DFT results

Task: estimate the r2SCAN+rVV10 result for Cl adsorbed on clean GaAs(110), coverage 13.3 nm⁻² (1.35 nm² surface cell) (remark: a rebuilt layer, which a real surface needn't reach; from a provisional projection).
Answer: mean ICOHP of the intact Ga–As back bonds before modification, for surface Ga bonded to 1 Cl of the added atoms -4.89 eV and ⟨ICOHP⟩ of intact Ga–As backbonds, after modification, surface Ga with 1 added Cl -4.80 eV